a-InGaZnO (In:Ga:Zn = 2:1:2), O atom (bonded to 2 In, 1 Ga and 1 Zn; 3.96 Å from the defect) at interstitial H (charge +1; as a hydroxyl; nearest metals Ga at 2.3 Å, Zn at 2.4 Å, Ga at 2.5 Å, Ga at 2.9 Å and In at 3.3 Å); HSE06 on r²SCAN geometries (remark: such values missed their lab check; a learned potential made the glass; includes a lasting rearrangement of the glass); quadrupole coupling C_Q of ¹⁷O: -1.42 MHz
Pb adatom on a free-standing 1H-TaS2 monolayer containing a single top-layer S vacancy; r²SCAN+rVV10 on rev-vdW-DF2 geometries (remark: this method missed its lab check; noisy, as this method makes the sheet falsely magnetic); binding energy (at its deepest site, against the free atom, positive if bound): 3.34 eV; energy relative to the free atom (at the transition state for passing through): 2.71 eV; energy relative to an adatom on the pristine sheet (at its deepest site): 0.06 eV; energy relative to an adatom on the pristine sheet (at the transition state for passing through): 6.12 eV
C on O's site in a stack of amorphous HfO2 between Ru(0001) electrodes, 1.3 Å from the electrode's outer plane at interface 1, at a site bonded to 3 Hf + 1 Ru, 10.5×10¹³ per cm²; r2SCAN (remark: one site in one model; the defect moves or rebonds away from this site; includes another atom's leaving its site); number of Bader electrons that the electrode gains from the defect: -0.02; length of the C atom's shortest bond, to Ru: 1.98 Å; Bader charge of the C atom: -1.14 e
Pca2₁ Hf0.5Zr0.5O2 with 12.5% B on cation sites, compensated by vacancies on 3.12% of O sites, stress-free, one quasi-random Hf14Zr14B4O62 cell; r²SCAN+rVV10; volume per cation site: 33.39 Å³; mean polar displacement of the anions from their fluorite sites: 0.212 Å
gaseous tricarbonyl(methylcyclopentadienyl)manganese (Mn(MeCp)(CO)3), C atom (bonded to 3 H and C), isolated molecule; r²SCAN on r²SCAN+rVV10 geometries; Bader charge of C (ground state): 0.07 e; Bader charge of C (with the core hole, counting its charge): -1.12 e
anation of [Ru(H2O)6]³⁺ by C7H5O2⁻ in aqueous medium to yield [Ru(C7H5O2)(H2O)5]²⁺ and H2O, ligand, in any protonation state: benzoate; ωB97M-V/C-PCM//B3LYP-D4 with no outer waters (remark: the same calculation in ωB97M-V/SMD missed its lab check); log10 of the binding constant at 25 °C: 25.8
the gas-phase dissociative electron attachment e⁻ + SiH(OMe) → Si(OMe)⁻ + H; ωB97M-V//ωB97X-D3(BJ) (remark: not checked against measurements); thermochemical threshold energy at 0 K: 2.86 eV
methyl-terminated OSG (SiCOH) with Me/Si ≈ 0.33 (Si30C10O55H30 cell), one Ne atom, at one cell's lowest site, centred 2.94 Å from the nearest atom of the undisturbed glass, closest contact Ne to H 2.95 Å; r²SCAN on r²SCAN+rVV10 geometries (remark: not checked against measurements; the glass is a bond-switching model); solution energy (from the free gas, negative if bound): -0.05 eV
alpha-Al2O3, Sb atom occupying an Al lattice site, charge +2, no free-carrier scattering, 1e20 defects/cm³, averaged over directions; PBEsol (partly with r²SCAN force constants) + T-matrix and Boltzmann transport (remark: the same calculation in r2SCAN missed its lab check on dopants that give free carriers; the defect's scattering is probably a little low); lattice thermal conductivity at 300 K (with only the defect's force-constant change): 33.1 W/(m K)
amorphous SiO2 film surface with an areal OH density of 4.1/nm², reaction O-H* + HfCp(NMe2)3 → O-Hf(C5H5)(NMe2)2* + HNMe2 (HfCp(NMe2)3 = (cyclopentadienyl)tris(dimethylamido)hafnium) at a full inhibitor layer of butyl(dimethylamino)dimethylsilane (bound by SiMe2(nBu)(NMe2) + H* → SiC6H15* + C2H7N; 2.1 per nm²), less one molecule per cell,, 1.45 nm² cell; HSE06-D3(BJ)//r²SCAN+rVV10 (remark: not checked against measurements; an unconfirmed saddle; one patch of a glass that a learned potential made; the slab has a lower form); transition-state energy (relative to the separated reactants): -0.95 eV; activation barrier (from the adsorbed state): 0.15 eV; shift of the transition-state energy by the inhibitor (inhibited less uninhibited surface, each at its best site): 0.72 eV
the gas-phase dissociative electron attachment e⁻ + GaMe2(SiCl3) → GaMe2 + SiCl3⁻; PBE0-D3(BJ)//ωB97X-D3(BJ) (remark: not checked against measurements); thermochemical threshold energy at 0 K: 0.24 eV
Li2Pd (No. 191), r2SCAN structure; LAK (remark: the lattice has imaginary phonons at 295 K in one or more functionals); product ρλ of resistivity and mean free path (constant mean free path, along a): 19.3 ×10⁻¹⁶ Ω m²; product ρλ of resistivity and mean free path (constant mean free path, along c): 7.35 ×10⁻¹⁶ Ω m²; product ρλ of resistivity and mean free path (constant mean free path, from the conductivity's mean over directions): 12.5 ×10⁻¹⁶ Ω m²